First-principles data

We ran LDA (VWN) on TiCrC2 (#166) and found that its calculated band-gap energy is 0.00 eV.